DFT results

Crystal; Space group; System; Functional; Density of states within about 0.2 eV of the Fermi energy [states/eV per atom]
Ti2InTe4; #10; on the lattice of Zr2InTe4; r2SCAN+SOC; 0.867
Ti3NbC2N2; #166; at 6 GPa; DFT (r2SCAN); 0.356
Ag2CuIn4; #12; at 1 GPa; vdW-DF2; 0.378
YNiIn; #189; -; DFT (PBEsol); 0.799